gaseous CHF2CF2, name: 1,1,2,2-tetrafluoroethyl radical | ωB97X-D3(BJ) | spin population from Hirshfeld analysis on the carbon atom carrying no hydrogen: 0.66 | sum of Hirshfeld atomic spin populations over the CH group: 0.07
gaseous tBuF⁺, doublet, cation of: tert-butyl fluoride | ωB97X-D3(BJ) | spin population from Hirshfeld analysis on the carbon atom carrying no hydrogen: 0.21 | spin population (Hirshfeld) of the fluorine atom: 0.11
gaseous CHF=CF, name: 1,2-difluorovinyl radical | ωB97X-D3(BJ) | spin population from Hirshfeld analysis on the carbon atom carrying no hydrogen: 0.79 | sum of Hirshfeld atomic spin populations over the CH group: 0.04
gaseous OCH2CF3, name: 2,2,2-trifluoroethoxyl radical | ωB97X-D3(BJ) | spin population from Hirshfeld analysis on the carbon atom carrying no hydrogen: 0.00 | per-atom F Hirshfeld spin population: 0.00
gaseous CH3CF2CH3⁺, doublet, cation of: 2,2-difluoropropane | ωB97X-D3(BJ) | spin population from Hirshfeld analysis on the carbon atom carrying no hydrogen: 0.21 | per-atom F Hirshfeld spin population: 0.10